Computed values

Formula, Symmetry, Method, Result
K2Li2P2O7, "C2/c, No. 15", r²SCAN, m_e* (2° from [101]) 0.55 m0; m_e* (17° from [10−1]) 0.58 m0; m_e* along b 0.60 m0
NaCuZnF6, P-31c, r²SCAN, ab-plane effective electron mass 27 m0
rubidium lanthanum terbium selenide (Rb3LaTb2Se6), "C2/m, No. 12", r2SCAN+rVV10, m_e* along b 0.51 m0; m_e* (4° from [100]) 0.53 m0; electron effective mass at 4° from c* 0.69 m0
KTlCO3, "C2/c, No. 15", r²SCAN, effective electron mass at 14° to the c direction 0.41 m0; electron eff. mass (14° off the (100) normal) 1.0 m0; m_e* along b 2.8 m0
ordered Mg0.5Zn0.5Ni2O4, "C2/m, No. 12", r2SCAN+U, electron eff. mass (3° off the (100) normal) 0.74 m0; m_e* along b 0.98 m0; effective electron mass at 3° to the c direction 1.0 m0
yttrium scandium oxide (YScO3), "R-3, No. 148", r²SCAN, ab-plane effective electron mass 1.7 m0; m_e* along c 1.9 m0
sodium gold telluride (Na3AuTe2), "R-3c, No. 167", r2SCAN+rVV10, ab-plane effective electron mass 1.3 m0; m_e* along c 0.12 m0
potassium gallium iodide (KGaI2), "Cm, No. 8", r2SCAN+rVV10, m_e* along b 0.26 m0; electron effective mass along [100] 0.27 m0; effective electron mass along c* 1.1 m0
Na5SbO5, "C2/c, No. 15", r²SCAN, m_e* (6° from [100]) 0.42 m0; electron effective mass at 6° from c* 0.43 m0; m_e* along b 0.47 m0
rubidium strontium protactinium sulfide (Rb2SrPaS4), "P2/m, No. 10", r2SCAN+rVV10, m_e* (2° from [101]) 2.6 m0; m_e* along b 4.6 m0; m_e* (3° from [10−1]) 11 m0
YUSe4, C2/m, r2SCAN+rVV10, m_e* along b 4.0 m0; effective electron mass at 10° to the c direction 9.4 m0; electron eff. mass (10° off the (100) normal) 22 m0
ordered Rb0.25K0.25Na0.5Br, "P2/m, No. 10", r2SCAN+rVV10, effective electron mass along c* 0.36 m0; electron effective mass along [100] 0.36 m0; m_e* along b 0.37 m0